Simulation summary

The reaction H* + H* → H2(g) (recombinative desorption) at facing atoms of two dimer rows (Ge-H and Ge-H) on H-terminated Si(001)-(2×1) (2.36 nm² surface cell) was studied in r²SCAN+rVV10, where its zero-point correction to the activation barrier equals -0.15 eV and its ΔZPE of reaction (to separated products) equals -0.14 eV.
Within rev-vdW-DF2, an ordered monolayer of the thiol C18H38S (R-SH → RS* + ½ H2, R = octadecyl) on clean Cu(100) (Γ = 4.51 molecules nm⁻², 2/cell) (remark: not checked against measurements) is found to have a bare-surface work function Φ0 of 4.81 eV.